| crystal | symmetry | system | theory | remark | result |
|---|---|---|---|---|---|
| SrNi2Ge | R-3m | (11-20) surface, 8.2 Å film | r2SCAN | - | surface energy 1.24 J m⁻² |
| InAg3 | C2/m, No. 12 | substitutional cadmium on the indium site, 1 out of 8 | r²SCAN+SOC | doubtful: it includes the strain energy of another functional's geometry | ΔE_sub -0.04 eV |
| V2Nb3C2N3 | P3m1, No. 156 | neutral nitrogen vacancy (next to 3 Nb and 3 V), relative to the pure elements, supercell of 40 atoms | r2SCAN | - | defect formation energy 3.46 eV |
| Y3SeS2 | P-3m1 | neutral Y vacancy (next to 3 S and 3 Se), 24-atom cell, from the pure elements | PBEsol | doubtful | defect formation energy 1.20 eV |
| CdO | Fm-3m | Na substituting for Cd, 12.5% Na | WC | - | D(E) averaged from about 0.4 eV below to about 0.4 eV above EF 0.548 states/eV per atom |
| CaYCu2Ga4 | Amm2 | (110) surface, 8.9 Å film | r²SCAN+SOC | doubtful | D(E) averaged from about 0.2 eV below to about 0.2 eV above EF 0.357 states/eV per atom |
| Ir8Cr | I4/mmm, No. 139 | substitutional zinc on the iridium site (next to 1 Cr and 11 Ir), 1 out of 24 | r2SCAN | - | D(E) averaged from about 0.4 eV below to about 0.4 eV above EF 0.863 states/eV per atom |
| BaCu4As2 | R-3m | Sn substituting for As, 1 in 8 | r²SCAN+SOC | doubtful: it includes the strain energy of another functional's geometry | ΔE_sub 0.98 eV |
| Bi2Ca2Sr2S(100) slab | I4/mmm, No. 139 | 7.8 Å slab | PBEsol | - | surface energy 0.69 J m⁻² |
| HgZnBa4AsP3 | P1, No. 1 | - | SevenNet-0 (machine-learned potential) | - | transverse wave speed cT in a polycrystalline solid 1.644 km/s; θD^el 171.4 K |
| MoTiSi(10-10) slab | P-62m, No. 189 | 5.9 Å slab | r2SCAN | - | D(E) averaged from about 0.2 eV below to about 0.2 eV above EF 0.867 states/eV per atom |
| Ag4Pt | I4/m, No. 87 | - | r2SCAN | - | a-axis lattice constant 6.393 Å; lattice constant c 4.104 Å; theoretical density 12.41 g/cm3; mean nearest-neighbour (NN) spacing 2.849 Å; Ag–neighbour distance averaged over the 12 closest atoms 2.875 Å |
| PtCo4Mo | F-43m, No. 216 | neutral molybdenum antisite on the platinum site, 24-atom supercell | PBEsol+DMFT | - | maximum long-time d-shell magnetic moment in the paramagnetic phase 0.521 μ_B; instantaneous d-shell moment (maximum over sites) 1.822 μ_B |
| Sn2InAg12 | I4/m, No. 87 | - | PET-OMat-S (machine-learned potential) | - | V/N 19.0 Å³ per atom |
| Ga4NiCo3Pt4 | P-1, No. 2 | - | PBEsol | - | formation energy from the elements -0.38 eV/atom |
| Sc5Si3 | P63/mcm, No. 193 | substitutional gadolinium on the scandium site (8-fold site), 1 out of 20 | PBEsol | - | ΔE_sub 0.67 eV |
| InBi3S6 | Cm, No. 8 | substitutional selenium on the sulfur site (site 3 of 6), 1 out of 18 | HSE06+D3(BJ) | doubtful: it includes the strain energy of another functional's geometry | ΔE_sub 0.12 eV |
| Cu4SiGeSe6 | Cm, No. 8 | - | PBEsol | - | V/N 20.9 Å³ per atom |
| PbNbTa7 | Imm2, No. 44 | - | HSE06 | - | formation energy from the elements 0.04 eV/atom |
| Ir12Sn3Ge | P-42m | - | PBEsol | - | formation energy from the elements 0.05 eV/atom |
| BiIn6Ni4Sb | Amm2, No. 38 | - | HSE06 | - | D(E) averaged from about 0.4 eV below to about 0.4 eV above EF 0.362 states/eV per atom |
| SnTe2 | C2/m | Sb substituting for Te, 1 in 16 | HSE06 | - | D(E) averaged from about 0.4 eV below to about 0.4 eV above EF 0.507 states/eV per atom |
| CaPS3 | R-3 | sheet, 1 layer | rVV10 | - | electron affinity (EA) 4.14 eV |
| half-Heusler TiRhSb | F-43m | (110) surface, 4.3 Å film | r²SCAN+D3(BJ)-ATM | - | surface energy 1.78 J m⁻² |